When NbPtGe(11-20) surface in P-6m2, no. 187 (8.6 Å thick) is calculated with MS-PBEl, the electron work function is 4.57 eV. We ran hybrid DFT (HSE06) on TaNb<sub>2</sub>Mo<sub>3</sub>(0 1 0) surface in Cmmm, no. 65 (6.9 Å thick) and found that its electron work function is 4.84 eV. We ran DFT (PBEsol) on Y<sub>2</sub>PtTe(10-10) surface in R-3m, no. 166 (10.6 Å thick) and found that its electron work function is 3.45 eV. When 3R-YCuO<sub>2</sub>(10-10) surface (7.1 Å thick) is calculated with DFT (r2SCAN), the electron work function is 4.54 eV. When TiPd<sub>2</sub>Zn<sub>3</sub>(1 1 0) surface in P4mm, no. 99 (9.0 Å thick) is calculated with DFT-LDA (remark: doubtful), the electron work function is 4.43 eV. We ran DFT (r2SCAN) on MoRh<sub>3</sub>Zn<sub>2</sub>(1 0 1) surface in P4/mmm, no. 123 (10.9 Å thick) and found that its electron work function is 4.25 eV. When the (110) surface of Ta5Fe in P4/mmm (9.0 Å film) is calculated with r²SCAN+rVV10, the electron work function is 4.79 eV. We ran HISS on the (001) surface of Zr2CoGe in P21/m (13.7 Å film) and found that its electron work function is 2.84 eV.